First-principles data

compound, case, theory, remark, result
amorphous In-Ga-O with In:Ga = 1:5, "O atom (bonded to 3 Ga; 3.67 Å from the defect) at an O vacancy (charge 0; the missing O was bonded to 2 In and 2 Ga; nearest metals Ga at 1.0 Å, Ga at 2.2 Å, In at 2.2 Å, In at 2.8 Å and Ga at 3.2 Å)", r²SCAN, such values missed their lab check; a learned potential made the glass, NQCC C_Q for ¹⁷O 4.39 MHz; η_Q 0.69
amorphous 5:1:6 indium-gallium-zinc oxide, "O atom (bonded to 3 In and 1 Zn; 3.97 Å from the defect) at interstitial H (charge +1; as a hydroxyl; nearest metals In at 2.5 Å, In at 2.6 Å, In at 2.7 Å, Ga at 2.7 Å and Zn at 3.0 Å)", HSE06 on r2SCAN geometries, such values missed their lab check; a learned potential made the glass, NQCC C_Q for ¹⁷O -2.44 MHz
amorphous 2:1:2 indium-gallium-zinc oxide, "O atom (bonded to 4 Zn; 3.77 Å from the defect) at interstitial H (charge -1; as H on metal; nearest metals Zn at 1.6 Å, In at 1.9 Å, Ga at 3.4 Å, Zn at 3.5 Å and Zn at 3.5 Å)", HSE06 on r2SCAN geometries, such values missed their lab check; a learned potential made the glass; usually not the lowest form at this charge, NQCC C_Q for ¹⁷O 1.14 MHz
amorphous In-Ga-O with In:Ga = 1:1, "O atom (bonded to 1 In and 2 Ga; to 2 In and 1 Ga without the defect; 3.58 Å from the defect) at an O vacancy with one H 3.3 Å away (charge -1; as H on metal; the missing O was bonded to 1 In and 2 Ga; the metals nearest to the vacant site are In at 1.5 Å, Ga at 1.7 Å, Ga at 2.7 Å, Ga at 3.5 Å and In at 3.7 Å)", r²SCAN, "such values missed their lab check; a learned potential made the glass; metals trap two of the electrons, and in HSE06 such forms are almost never as stable as charge +1", NQCC C_Q for ¹⁷O 4.01 MHz; η_Q 0.31
amorphous Ga-Zn-O with Ga:Zn = 1:1, "O atom (bonded to 1 Ga and 3 Zn; 3.59 Å from the defect) at an O vacancy (charge 0; the missing O was bonded to 2 Ga and 1 Zn; nearest metals Ga at 1.7 Å, Zn at 1.9 Å, Ga at 2.9 Å, Ga at 3.0 Å and Ga at 3.6 Å)", r²SCAN, such values missed their lab check; a learned potential made the glass; includes a lasting rearrangement of the glass, NQCC C_Q for ¹⁷O -3.69 MHz; η_Q 0.69
amorphous In-Ga-O with In:Ga = 1:2, "O atom (bonded to 1 In and 2 Ga at 1.83 to 2.23 Å), undefected host, quenched structure no. 8", HSE06 on r2SCAN geometries, such values missed their lab check; a learned potential made the glass, NQCC C_Q for ¹⁷O -3.75 MHz
amorphous Ga-Zn-O with Ga:Zn = 2:1, "O atom (bonded to 2 Ga and 1 Zn; 3.38 Å from the defect) at interstitial H (charge -1; as a hydroxyl; nearest metals Ga at 2.4 Å, Zn at 2.7 Å, Ga at 2.8 Å, Ga at 3.0 Å and Ga at 3.0 Å)", HSE06 on r2SCAN geometries, such values missed their lab check; a learned potential made the glass; metals trap two of the electrons, NQCC C_Q for ¹⁷O 6.22 MHz
amorphous 1:4:1 indium-gallium-zinc oxide, "O atom (bonded to 2 Ga and 1 Zn; to 1 In, 2 Ga and 1 Zn without the defect; 2.42 Å from the defect) at interstitial H (charge +1; as a hydroxyl; nearest metals Zn at 2.5 Å, Ga at 2.6 Å, In at 2.6 Å, Ga at 2.8 Å and Ga at 2.8 Å)", r²SCAN, such values missed their lab check; a learned potential made the glass; includes a lasting rearrangement of the glass, NQCC C_Q for ¹⁷O 3.18 MHz; η_Q 0.26
amorphous Ga-Zn-O with Ga:Zn = 1:2, "O atom (bonded to 2 Ga and 1 Zn; 3.58 Å from the defect) at interstitial H (charge -1; as a hydroxyl; nearest metals Zn at 2.4 Å, Zn at 2.5 Å, Zn at 2.6 Å, Zn at 2.6 Å and Ga at 3.2 Å)", HSE06 on r2SCAN geometries, "such values missed their lab check; a learned potential made the glass; metals trap two of the electrons, and in HSE06 such forms are almost never as stable as charge +1; includes a lasting rearrangement of the glass", NQCC C_Q for ¹⁷O 4.76 MHz
amorphous In-Ga-O with In:Ga = 3:1, "O atom (bonded to 2 In and 1 Ga; 3.50 Å from the defect) at interstitial H (charge -1; as a hydroxyl; nearest metals In at 2.6 Å, In at 2.6 Å, In at 3.0 Å, In at 3.0 Å and Ga at 3.2 Å)", LAK on r2SCAN geometries, "such values missed their lab check; a learned potential made the glass; it may ionize in a larger cell; metals trap two of the electrons, and in HSE06 such forms are almost never as stable as charge +1; includes a lasting rearrangement of the glass", NQCC C_Q for ¹⁷O 3.73 MHz
amorphous In-Ga oxide (In:Ga = 2:1), "O atom (bonded to 2 In and 1 Ga at 1.86 to 2.07 Å), defect-free, quenched sample 8", r²SCAN, such values missed their lab check; a learned potential made the glass, NQCC C_Q for ¹⁷O 5.41 MHz; η_Q 0.46
InGaZnO4 in the amorphous state, "O atom (bonded to 1 In and 2 Ga; 2.55 Å from the defect) at an O vacancy with one H 3.5 Å away (charge -1; as H on metal; the missing O was bonded to 3 In and 1 Ga; the metals nearest to the vacant site are In at 1.6 Å, In at 1.8 Å, In at 2.2 Å, Zn at 3.5 Å and Ga at 3.6 Å)", LAK on r2SCAN geometries, "such values missed their lab check; a learned potential made the glass; metals trap two of the electrons, and in HSE06 such forms are almost never as stable as charge +1; the sign means little, as η is near 1", NQCC C_Q for ¹⁷O 4.41 MHz
amorphous In-Ga-Zn oxide (In:Ga:Zn = 2:3:1), "O atom (bonded to 1 In, 2 Ga and 1 Zn; 3.64 Å from the defect) at interstitial H (charge +1; as a hydroxyl; nearest metals Ga at 2.5 Å, In at 2.7 Å, In at 2.9 Å, Zn at 3.1 Å and Ga at 3.1 Å)", r²SCAN, "such values missed their lab check; a learned potential made the glass; the sign means little, as η is near 1", NQCC C_Q for ¹⁷O -1.38 MHz; η_Q 0.95
amorphous 2:1:3 indium-gallium-zinc oxide, "O atom (bonded to 2 In and 2 Zn; 3.30 Å from the defect) at an O vacancy holding one H (charge -1; as H on metal; the missing O was bonded to 1 In and 3 Zn; nearest metals In at 1.6 Å, Zn at 2.0 Å, Zn at 2.0 Å, Zn at 2.2 Å and Zn at 3.1 Å)", HSE06 on r2SCAN geometries, "such values missed their lab check; a learned potential made the glass; it may ionize in a larger cell; metals trap two of the electrons, and in HSE06 such forms are almost never as stable as charge +1; the sign means little, as η is near 1", NQCC C_Q for ¹⁷O -2.57 MHz
amorphous 3:1:1 indium-gallium-zinc oxide, "O atom (bonded to 4 In at 2.10 to 2.40 Å), undefected host, quenched structure no. 6", HSE06 on r2SCAN geometries, such values missed their lab check; a learned potential made the glass, NQCC C_Q for ¹⁷O 2.09 MHz
amorphous In-Zn-O with In:Zn = 1:2, "O atom (bonded to 2 In and 2 Zn; 4.00 Å from the defect) at interstitial H (charge -1; as a hydroxyl; nearest metals Zn at 2.5 Å, Zn at 2.6 Å, Zn at 2.7 Å, Zn at 2.8 Å and Zn at 2.9 Å)", LAK on r2SCAN geometries, "such values missed their lab check; a learned potential made the glass; it may ionize in a larger cell; metals trap two of the electrons, and in HSE06 such forms are almost never as stable as charge +1; includes a lasting rearrangement of the glass", NQCC C_Q for ¹⁷O -2.99 MHz
amorphous Ga-Zn oxide (Ga:Zn = 5:1), "O atom (bonded to 3 Ga; 3.04 Å from the defect) at an O vacancy with two H 2.7 and 4.2 Å away (charge +2; as one H on metal and a hydroxyl; the missing O was bonded to 3 Ga; the metals nearest to the vacant site are Ga at 2.0 Å, Ga at 2.1 Å, Ga at 2.4 Å, Ga at 2.8 Å and Ga at 3.4 Å)", HSE06 on r2SCAN geometries, such values missed their lab check; a learned potential made the glass, NQCC C_Q for ¹⁷O 6.42 MHz
amorphous 1:1:2 indium-gallium-zinc oxide, "O atom (bonded to 2 In and 1 Zn; 3.21 Å from the defect) at an O vacancy with one H 3.1 Å away (charge -1; as H on metal; the missing O was bonded to 1 In, 1 Ga and 2 Zn; the metals nearest to the vacant site are In at 1.7 Å, In at 2.1 Å, Zn at 2.2 Å, Ga at 2.7 Å and Zn at 3.2 Å)", HSE06 on r2SCAN geometries, "such values missed their lab check; a learned potential made the glass; metals trap two of the electrons, and in HSE06 such forms are almost never as stable as charge +1; includes a lasting rearrangement of the glass; the sign means little, as η is near 1", NQCC C_Q for ¹⁷O 2.25 MHz
amorphous In-Zn-O with In:Zn = 5:1, "O atom (bonded to 4 In; 2.89 Å from the defect) at interstitial H (charge -1; as H on metal; nearest metals In at 1.7 Å, In at 2.5 Å, In at 3.1 Å, In at 3.3 Å and In at 3.4 Å)", r²SCAN, such values missed their lab check; a learned potential made the glass; usually not the lowest form at this charge; includes a lasting rearrangement of the glass, NQCC C_Q for ¹⁷O 3.62 MHz; η_Q 0.32
amorphous Ga2O3, "O atom (bonded to 3 Ga at 1.86 to 1.97 Å), defect-free, quenched sample 6", HSE06 on r2SCAN geometries, such values missed their lab check; a learned potential made the glass, NQCC C_Q for ¹⁷O 4.46 MHz
amorphous In-Zn oxide (In:Zn = 1:3), "O atom (bonded to 2 In and 2 Zn; to 1 In and 3 Zn without the defect; 3.61 Å from the defect) at interstitial H (charge +1; as a hydroxyl; nearest metals Zn at 2.4 Å, Zn at 2.4 Å, Zn at 2.5 Å, Zn at 2.5 Å and In at 3.0 Å)", r²SCAN, such values missed their lab check; a learned potential made the glass; includes a lasting rearrangement of the glass, NQCC C_Q for ¹⁷O 4.75 MHz; η_Q 0.20
amorphous 2:1:1 indium-gallium-zinc oxide, "O atom (bonded to 2 Ga and 1 Zn; to 2 Ga and 2 Zn without the defect; 2.45 Å from the defect) at an O vacancy holding two H (charge +2; as one H on metal and a hydroxyl; the missing O was bonded to 1 In, 2 Ga and 1 Zn; nearest metals Ga at 1.7 Å, Zn at 2.0 Å, In at 2.2 Å, Ga at 2.9 Å and In at 3.8 Å)", LAK on r2SCAN geometries, such values missed their lab check; a learned potential made the glass, NQCC C_Q for ¹⁷O 4.64 MHz
amorphous 1:3:6 indium-gallium-zinc oxide, "O atom (bonded to 1 Ga and 2 Zn; 3.12 Å from the defect) at an O vacancy with one H 4.2 Å away (charge -1; as H on metal; the missing O was bonded to 1 Ga and 3 Zn; the metals nearest to the vacant site are Zn at 1.4 Å, Zn at 1.4 Å, Zn at 1.6 Å, Zn at 3.4 Å and Zn at 3.4 Å)", HSE06 on r2SCAN geometries, "such values missed their lab check; a learned potential made the glass; metals trap two of the electrons, and in HSE06 such forms are almost never as stable as charge +1", NQCC C_Q for ¹⁷O 5.00 MHz
amorphous 3:2:1 indium-gallium-zinc oxide, "O atom (bonded to 2 In and 2 Ga at 1.86 to 2.18 Å), undefected host, quenched structure no. 5", r²SCAN, such values missed their lab check; a learned potential made the glass, NQCC C_Q for ¹⁷O -1.94 MHz; η_Q 0.78
amorphous In-Zn-O with In:Zn = 2:1, "O atom (bonded to 2 In and 2 Zn; 3.14 Å from the defect) at an O vacancy holding one H (charge +1; as H on metal; the missing O was bonded to 4 In; nearest metals In at 1.9 Å, In at 2.1 Å, In at 2.4 Å, In at 2.6 Å and In at 3.3 Å)", r²SCAN, such values missed their lab check; a learned potential made the glass, NQCC C_Q for ¹⁷O 2.33 MHz; η_Q 0.73
amorphous In-Ga-Zn oxide (In:Ga:Zn = 10:1:1), "O atom (bonded to 3 In and 1 Zn; to 4 In without the defect; 3.85 Å from the defect) at interstitial H (charge +1; as a hydroxyl; nearest metals Zn at 2.5 Å, In at 2.8 Å, In at 2.9 Å, In at 3.0 Å and In at 3.0 Å)", r²SCAN, such values missed their lab check; a learned potential made the glass; the structure isn't a minimum in HSE06; includes a lasting rearrangement of the glass, NQCC C_Q for ¹⁷O -2.08 MHz; η_Q 0.45
amorphous 1:1:4 indium-gallium-zinc oxide, "O atom (bonded to 1 Ga and 3 Zn; 3.70 Å from the defect) at interstitial H (charge -1; as a hydroxyl; nearest metals Zn at 2.5 Å, Zn at 2.7 Å, Zn at 2.8 Å, Zn at 2.8 Å and Ga at 3.0 Å)", HSE06 on r2SCAN geometries, "such values missed their lab check; a learned potential made the glass; metals trap two of the electrons, and in HSE06 such forms are almost never as stable as charge +1", NQCC C_Q for ¹⁷O -2.73 MHz
amorphous In-Zn-O with In:Zn = 1:1, "O atom (bonded to 1 In and 2 Zn; 3.98 Å from the defect) at an O vacancy (charge +2; the missing O was bonded to 1 In and 2 Zn; nearest metals Zn at 2.0 Å, In at 2.1 Å, Zn at 2.4 Å, Zn at 3.4 Å and Zn at 3.4 Å)", r²SCAN, such values missed their lab check; a learned potential made the glass; includes a lasting rearrangement of the glass, NQCC C_Q for ¹⁷O 5.36 MHz; η_Q 0.77